{"formula": "polar orthorhombic (Pca21) ZrO2 with Y on 6.25% of the cation sites and compensating vacancies on 1.56% of the O sites", "case": "(001) film, equibiaxial strain +3%, one SQS realization (Zr30Y2O63), lowest unconstrained path found for polarization switching in 32 f.u.", "xc": "HSE06 on r2SCAN+rVV10 geometries", "computed band gap E_g (at the transition state) [eV]": 5.0}